Simulation summary

glassy InGaZnO4, reaction Zn-O + HCl → Zn-Cl + H-O of one molecule with one Zn-O bond, at one 2.01 Å bond picked as typical, with the attacked Zn bonded to 4 O, and the leaving O to 2 Zn and 2 In at angles of 107°, 118° and 127° to the bond, in the product by r2SCAN+rVV10 (remark: a learned potential made the glass; other bonds change too; the molecule falls apart with no barrier) => Bader charge on Zn at the site of attack 1.24 e, Bader effective charge of the departing O atom -1.29 e, QTAIM charge of the molecule's Cl atom -0.68 e, q_Bader(transferred H) 0.64 e